Computed values

When a surface Si atom (bonded to 3 Co and 2 Si, and to N of the adsorbate; level with the adsorbate-free surface's top heavy atom) beside reacted trisilylamine (split into H7NSi3 (on Co and Si), H (on Co) and H (on Co and Si)) on adsorbate-free CoSi2(111) cut to expose an intact Si-Co-Si sandwich layer (at a coverage of 0.91/nm²) is calculated with r2SCAN+rVV10 (remark: other products may be lower), the smallest bonded Si–Co distance is 2.23 angstrom, the longest Si–Co bond is 2.28 angstrom, the Si–Si bond length is 2.56 angstrom and the Si–N(ads) bond length is 1.89 angstrom.